Calculated properties

1. elementary step Ru(CH<sub>3</sub>CH(CH<sub>2</sub>)CH<sub>3</sub>)Cl(CO)<sub>3</sub>* → Ru(CH<sub>3</sub>C(CH<sub>2</sub>)CH<sub>3</sub>)Cl(CO)<sub>3</sub>* + H* on the mixed Al/Ru termination of RuAl(110): rev-vdW-DF2 (remark: this method missed its lab check; a ligand is bound by another atom than usual) forward barrier E<sub>a</sub>,fwd, referenced to the adsorbed reactant 1.17 eV